With r²SCAN, we obtain for trigonal CsTlHfF6 (space group No. 156) a hole mass (harmonic mean over directions) of 2.885 m_e.
Calculations on a sheet of AuGaBr4 (on the lattice of AgGaBr4) with HSE yield a calculated smallest direct gap of 1.980 eV.
Calculations on orthorhombic iron oxyfluoride (space group No. 31) (-1.2% biaxial strain parallel to (001)) with r²SCAN yield a net magnetic moment of 0.00 μB/atom.
With LDA, we obtain for monoclinic RbKRe4As4 (space group No. 12) (+1% biaxial strain parallel to (010)) a volume of 21.5 Å³/atom.